DFT results

With DFT (PBEsol), we obtain for a neutral Ti vacancy (next to 6 Rh and 8 Ti) in Ti2Rh (Cmcm) (36-atom cell) a DOS near EF (about ±0.4 eV) of 0.911 states/eV per atom.
With hybrid DFT (HSE06), we obtain for monoclinic Ni₃AgCu₂Sn₂ (Pm) a DOS near EF (about ±0.4 eV) of 0.324 states/eV per atom.
Calculations on V_Sr× in tetragonal SrAgCuGe₂ (I4̄m2) (calculated in a cell of 25 atoms) with OFR2 yield a DOS near EF (about ±0.4 eV) of 0.407 states/eV per atom.
With hybrid DFT (HSE06), we obtain for rhombohedral Mg₂Pt₃Si (R3̄m) a DOS near EF (about ±0.4 eV) of 0.204 states/eV per atom.
Calculations on Bi substituting for Ir in LaIrSiN (P4/nmm) (1 in 8) with DFT (PBEsol) yield a DOS near EF (about ±0.4 eV) of 0.360 states/eV per atom.
With OFR2, we obtain for Ta2W3MoN6 (P3m1) a DOS near EF (about ±0.4 eV) of 0.621 states/eV per atom.
Calculations on Cd_Ca in hexagonal CaPt₂In (P6₃/mmc) (substituted fraction x = 1/8) with hybrid DFT (HSE06) yield a DOS near EF (about ±0.4 eV) of 0.333 states/eV per atom.
Calculations on a neutral Sn interstitial in Cu6SnO8 (Fm-3m) (30-atom cell) with HSE12s (remark: doubtful: the run may have ended in a false, metastable or unconverged electronic or spin state) yield a DOS near EF (about ±0.4 eV) of 0.352 states/eV per atom.
With hybrid DFT (HSE06), we obtain for monoclinic Sn₂Si₆C₂Ge₅P (Cm) (two widely spaced dopants) a DOS near EF (about ±0.4 eV) of 0.130 states/eV per atom.
Calculations on N_O (site 4 of 8) in monoclinic ordered Hf₀.₅Ti₀.₅TaO₄ (Cm) (substituted fraction x = 1/24) with r2SCAN+SOC yield a DOS near EF (about ±0.4 eV) of 0.201 states/eV per atom.
Calculations on Hf_Pt× (next to 12 Pt) in monoclinic HfPt₇ (C2/m) (calculated in a cell of 32 atoms) with DFT (r2SCAN) yield a DOS near EF (about ±0.4 eV) of 0.692 states/eV per atom.
Calculations on S_Se (site 2 of 6) in trigonal ordered Hf₀.₂₅Zr₀.₇₅Se₁.₅Te₀.₅ (P3m1) (substituted fraction x = 1/24) with HSE06+D3(BJ) yield a DOS near EF (about ±0.4 eV) of 0.121 states/eV per atom.
With optPBE-vdW, we obtain for S_Se (6-fold site) in tetragonal Sc₆ZrSe₈ (I4/mmm) (substituted fraction x = 1/16) a DOS near EF (about ±0.4 eV) of 0.567 states/eV per atom.
With DFT (r2SCAN), we obtain for tetragonal TaNi₂AlGe₂ (I4mm) a DOS near EF (about ±0.4 eV) of 0.377 states/eV per atom.
With DFT (r2SCAN), we obtain for rock-salt CdO (remark: doubtful: the average over energy may be far from the value at the Fermi level itself, and can even change the other way) a DOS near EF (about ±0.4 eV) of 0.208 states/eV per atom.
With MS-B86bl, we obtain for W substituting for Nb in NbV2 (Fd-3m) (1 in 8) a DOS near EF (about ±0.4 eV) of 1.184 states/eV per atom.
Calculations on Hf substituting for Ti in TiCo2Al2 (I4/mmm) (1 in 5) with TM yield a DOS near EF (about ±0.4 eV) of 0.904 states/eV per atom, a degree of spin polarisation around EF of -32.99 %, a total spin moment ms of the cell of 14.07 μB and a maximum spin magnetic moment on a single atom of 1.428 μB.
Calculations on a 2D sheet of TiMn₂S₆ with DFT (PBEsol) yield a DOS near EF (about ±0.4 eV) of 0.348 states/eV per atom, a degree of spin polarisation around EF of -32.06 % and a maximum spin magnetic moment on a single atom of 2.539 μB.
With hybrid DFT (HSE06), we obtain for Mo_S× (site 2 of 4) in hexagonal ZrTaMo₂S₈ (P6̄m2) (calculated in a cell of 36 atoms) a DOS near EF (about ±0.4 eV) of 0.276 states/eV per atom.
Calculations on tetragonal TiAgAuGa (P4/nmm) with DFT (LDA) yield a DOS near EF (about ±0.4 eV) of 0.819 states/eV per atom, a degree of spin polarisation around EF of -0.30 % and a maximum spin magnetic moment on a single atom of 0.102 μB.
With DFT (PBEsol), we obtain for Cu_Ge (next to 4 Ge, 1 Nb, 5 Si and 4 Ti) in monoclinic Ti₃NbGe₅Si₃ (P2) (substituted fraction x = 1/15) a DOS near EF (about ±0.4 eV) of 0.386 states/eV per atom.
Calculations on tetragonal SrLaIr₄Ge₄ (P4/mmm) with SG4 yield a DOS near EF (about ±0.4 eV) of 0.381 states/eV per atom.
With r2SCAN+rVV10, we obtain for Pd substituting for Al in TaCo2Al (Fm-3m) (1 in 8) a DOS near EF (about ±0.4 eV) of 0.392 states/eV per atom, a degree of spin polarisation around EF of 44.46 %, a total spin moment ms of the cell of 13.11 μB and a maximum spin magnetic moment on a single atom of 1.074 μB.
With hybrid DFT (HSE06), we obtain for Ga_Sn (6-fold site) in rhombohedral Pt₂AuSn₄ (R3̄m) (substituted fraction x = 1/16) a DOS near EF (about ±0.4 eV) of 0.288 states/eV per atom.
With mTASK, we obtain for Cr_Pt (next to 6 Se) in trigonal ordered PtSSe₀.₇₅Te₀.₂₅ (P3m1) (substituted fraction x = 1/12) a DOS near EF (about ±0.4 eV) of 0.134 states/eV per atom, a degree of spin polarisation around EF of 9.70 %, a total spin moment ms of the cell of 2.881 μB and a maximum spin magnetic moment on a single atom of 3.475 μB.
With DFT (r2SCAN), we obtain for a neutral Co-on-Ta antisite in Ba3CoTa2O9 (P-3m1) (30-atom cell) (remark: doubtful: the cell isn't fully relaxed) a DOS near EF (about ±0.4 eV) of 0.238 states/eV per atom, a degree of spin polarisation around EF of -65.09 %, a total spin moment ms of the cell of 12 μB and a maximum spin magnetic moment on a single atom of 3.058 μB.
Calculations on Te substituting for Se in W3VS7Se (P3m1) (1 in 4) with HSE06+D3(BJ) yield a DOS near EF (about ±0.4 eV) of 0.061 states/eV per atom, a degree of spin polarisation around EF of 17.05 %, a total spin moment ms of the cell of 4.172 μB and a maximum spin magnetic moment on a single atom of 1.135 μB.
With r2SCAN+rVV10+SOC, we obtain for V_P× in tetragonal SrMoNiP₂ (I4̄m2) (calculated in a cell of 25 atoms) a DOS near EF (about ±0.4 eV) of 0.571 states/eV per atom.
With DFT (LDA), we obtain for tetragonal CaCu₄Al₈ (I4/mmm) a DOS near EF (about ±0.4 eV) of 0.235 states/eV per atom.
Calculations on Ta_In in rock-salt InP (substituted fraction x = 1/16) with DFT (PBEsol) yield a DOS near EF (about ±0.4 eV) of 0.419 states/eV per atom.
Calculations on Ag_Cu (site 1 of 2) in orthorhombic Cu₃Si (Pmmn) (substituted fraction x = 1/24) with optB86b-vdW yield a DOS near EF (about ±0.4 eV) of 0.261 states/eV per atom.
Calculations on P substituting for As (4-fold site) in LaCoNiAs2 (Cmme) (1 in 12) with DFT (PBEsol) yield a DOS near EF (about ±0.4 eV) of 0.605 states/eV per atom.